Within optB86b-vdW, ordered InSe0.5S0.5 (R3m) is found to have an atomic volume of 28.1 Å³ per atom.
Br3InSn (R-3) was studied in optB86b-vdW, where its computed lowest direct bandgap equals 2.48 eV.
BS2Ta2 (P-3m1) was studied in r²SCAN, where its magnetization M equals 0.00 μB per atom.
Within HSE06, of the electrons alone, at long wavelengths, B2NaO6Rb2Sc (P-3m1) is found to have a birefringence Δn of 0.109 and an optical index n of 1.698.
Within DD-r2SCANH with spin-orbit coupling, cesium lanthanum double tungstate (I-4) is found to have an excess of the smallest direct bandgap over the fundamental bandgap at the DD-r2SCANH level of 0.15 eV.
CaHf2N4Ti (R-3m) (wavelength: 633, thickness: 10) was studied in r2SCAN, from the optical spectrum, where its Drude plasma frequency equals 3.74 eV.
Within PBEsol, BeLi2Si (R-3m) is found to have a ΔHf of -0.16 eV atom⁻¹.
Li3Pt2Ag (P-3m1) was studied in r²SCAN, where its atomic volume equals 14.3 Å³ per atom.
Within r2SCAN+D4, F4HN (P2_1) is found to have an atomic volume of 12.5 Å³ per atom.
PdMo2O7 (P1) was studied in an optimally tuned hybrid (PBE-based, with a spin-orbit correction), where its computed energy difference ΔEg between the smallest direct and fundamental band gaps using the optimally tuned (OT) hybrid equals 0.14 eV.
O7SeTe2 (Pmn2_1) was studied in r2SCAN+rVV10, where its magnetization M equals 0.00 μB per atom.
Within HSE06, AsBiCaSrZn (Cmc2_1) is found to have a ΔHf of -0.94 eV atom⁻¹.
stannous chlorofluoride (Pnma) was studied in HSE06, where its computed lowest direct bandgap equals 4.45 eV.
Within DD-r2SCANH with spin-orbit coupling, Cu2O2S (I-4) is found to have a computed electronic band gap of 2.76 eV.
Within HSE06, AuKS4Sn (P-1) is found to have a computed lowest direct bandgap of 2.32 eV.
BiGa2Se4 (P4/nnc) was studied in r2SCAN+rVV10, where its computed electronic band gap equals 2.33 eV.
Within LDA, AlGaLa (P-6m2) is found to have a magnetization M of 0.00 μB per atom.
ReTa2Ti (Fm-3m) was studied in r²SCAN, where its vF (rms) equals 4.55 10⁵ m/s.
barium dibromide (Amm2) (temperature: 300) was studied in r2SCAN+rVV10, where its lattice contribution to the thermal conductivity at room temperature, maximized over direction (Boltzmann equation, r2SCAN functional) equals 0.53 W/(m·K), its isotropic average of the lattice thermal conductivity tensor at room temperature without isotopic disorder (phonon Boltzmann equation, r2SCAN meta-GGA) equals 0.50 W/(m·K), its 4ph scattering rate Γ_4ph normalised by the total rate for heat-carrying modes at room temperature (BTE with r2SCAN force constants) equals 14 % and its r2SCAN BTE mean free path Λ50 at 50% thermal conductivity accumulation at room temperature equals 5.6 nm.
Within r²SCAN, Cu2Th5As2O8 (I4/mmm) is found to have a ΔHf of -3.21 eV atom⁻¹.
Within r2SCAN+rVV10, BiLiS2 (P4/nmm) is found to have an electron density-of-states effective mass of 0.70 m0, an electron effective mass in the lightest direction of 0.13 m0, a maximum directional electron effective mass of 1.47 m0, a splitting between the lowest and next conduction bands at the conduction band minimum of 0.29 eV, a hole density-of-states effective mass of 0.89 m0 and a hole effective mass in the lightest direction of 0.18 m0.
Within a learned potential, harmonic, on a structure that the potential relaxed and DFT didn't, sodium metagermanate (Cmc2_1) (element: Na) is found to have a lowest Γ-point optical phonon frequency from a machine-learned potential (negative if imaginary) of 139 cm^-1, a MLIP highest zone-center phonon frequency without the non-analytical correction of 827 cm^-1, a lowest vibrational wavenumber among modes that double the unit cell (machine-learned force field, negative when imaginary) of 55 cm^-1, a largest imaginary phonon frequency from a machine-learning potential (given as negative, 0 if none) of 0 cm^-1, an upper limit of the phonon spectrum predicted by an ML potential of 890 cm^-1 and an average phonon frequency from a machine-learning interatomic potential of 347 cm^-1.
Within HSE06, Br2H4InN (P-4m2) is found to have a computed lowest direct bandgap of 2.24 eV.
Al6CuPd3 (P-3m1) was studied in r²SCAN, where its solar absorption efficiency of a flat surface equals 25 %, its negative of the ratio of the real to the imaginary part of the permittivity at 633 nm equals 3.49, its R(633 nm) equals 86 % and its light transmittance τv of a layer of thickness 10 nm under daylight illumination equals 63 %.
GeHfSi (Cmcm) was studied in r²SCAN, where its ΔHf equals -0.52 eV atom⁻¹.
Within PBEsol, FSnY (P4/nmm) is found to have a density ρ of 5.87 g/cc and a total density of states (TDOS) at EF of 0.70 per eV per atom.
Within PBE, LaNi2 (I4/mmm) is found to have a magnetization M of 0.00 μB per atom.
GaGe2Mo5 (I4/mcm) was studied in PBEsol, Reuss's bound at 300 K, where its Reuss-averaged bulk modulus at room temperature (PBEsol) equals 222.4 GPa.
Within r²SCAN, demicheleite-(Br) (bismuth sulfide bromide) (Pnma) is found to have a high-frequency dielectric constant ε∞ (r2SCAN) of 7.51.
Within HSE06, barium diazide (P2_1/m) is found to have a computed electronic band gap of 5.09 eV.
Within r²SCAN, Cl2NaO5Os2 (Amm2) is found to have a ΔHf of -1.18 eV atom⁻¹.
LiHfNSe (R-3m) (temperature: 300) was studied in Boltzmann equation in PET-MAD, on a structure that the potential relaxed and DFT didn't, where its direction-averaged lattice thermal conductivity at room temperature from the phonon BTE with a machine-learning interatomic potential equals 7.82 W/(m·K), its highest principal lattice thermal conductivity at room temperature from the Peierls–Boltzmann equation with a machine-learned force field equals 9.49 W/(m·K), its lattice thermal conductivity along the least conductive direction at room temperature (BTE, machine-learned potential) equals 4.48 W/(m·K), its ratio of κL along the most conductive direction to that along the least conductive at room temperature (Boltzmann transport, ML interatomic potential) equals 2.12, its average isotopically pure lattice thermal conductivity at room temperature (BTE, machine-learning potential) equals 8.16 W/(m·K) and its average phonon linewidth-to-frequency ratio at room temperature from the Boltzmann transport equation with a machine-learned interatomic potential equals 1.5 %.